DFT results

optB88-vdW//rev-vdW-DF2 run on loss of one CH₃CH(CH₂)CH₃ ligand from Al(CH₃CH(CH₂)CH₃)3Cl* to form Al(CH₃CH(CH₂)CH₃)2Cl* + CH₃CH(CH₂)CH₃* on the Al-terminated NiAl(100) facet (remark: the same calculation in rev-vdW-DF2 missed its lab check) finished: E_a from the adsorbed reactant = 0.33 eV
r²SCAN run on low-density amorphous InGaZnO₄ (4.75 g/cm³), O atom (bonded to 2 In and 1 Zn; 2.22 Å from the defect) at interstitial H (charge -1; as a hydroxyl; nearest metals In at 2.5 Å, Zn at 2.7 Å, Zn at 2.7 Å, In at 3.6 Å and Ga at 3.6 Å) (remark: not checked against measurements; a learned potential made the glass; metals trap two of the electrons, and in HSE06 such forms are almost never as stable as charge +1; without the cell's charged background, about 0.2 eV higher per unit of positive charge; with the core hole its sign may differ) finished: O 1s BE shift (initial state only) vs. mean O BE of the defect-free film = -0.41 eV, initial-state contribution to the O 1s binding energy shift, referenced to the same atom with no defect present = -0.13 eV
HSE06+rVV10 on r2SCAN+rVV10 geometries run on one Fe atom on free-standing monolayer 1H-WS2 with O in place of one S of the upper face (remark: not checked against measurements; the path crosses beside the opening; assumes that the spin changes freely) finished: top-to-bottom penetration barrier (E_b) from the as-landed adsorbed state = 2.75 eV, activation energy for passing through the sheet from below, starting from the landing site = 2.46 eV
TASK on r2SCAN geometries run on heavily doped ZnSe (F-43m) with 1.56% substitution of Zn by Li ([Li] = 3.4×10²⁰ cm⁻³), periodic array of neutral dopants, at the undoped r2SCAN lattice, no spin-orbit coupling (remark: not checked against measurements) finished: calculated undoped host band gap = 2.810 eV